Formula  Space group  System  Method  Result
Rb-Ca-Mg-Bi compound Rb<sub>2</sub>CaMgBi<sub>2</sub>  P-4m2, no. 115  -  r2SCAN meta-GGA  calculated smallest direct gap 1.031 eV
Li<sub>2</sub>CdSTe  P3m1, no. 156  +3% biaxial strain in the (0001) plane  HSE06 hybrid DFT  calculated smallest direct gap 2.449 eV; hole mass (harmonic mean over directions) 0.411 m_e; energy relative to the unstrained cell 8.095 meV/atom; mean in-plane stress, positive in tension 1.941 GPa
MgCd<sub>4</sub>S<sub>4</sub>Te  I-4m2, no. 119  -  PBEsol+SOC  calculated smallest direct gap 0.446 eV
SnPb<sub>2</sub>TeO<sub>4</sub>Br<sub>2</sub>  Amm2, no. 38  -  HSE06 hybrid DFT  calculated smallest direct gap 2.479 eV; hole mass (harmonic mean over directions) 1.130 m_e